According to r2SCAN+rVV10, a surface Rh atom (bonded to 9 Rh, and to Br of the adsorbate; level with the adsorbate-free surface's top heavy atom; one of 3 alike) beside reacted HBr (split into Br (on Rh) and H (on Rh)) on bare Rh(111) (coverage 1.01 per nm²) (remark: other products may be lower) has a length of the shortest rhodium–rhodium bond of 2.62 Å, a longest Rh-Rh bond distance of 2.77 Å and a Rh(surface)-Br(adsorbate) bond distance of 2.53 Å.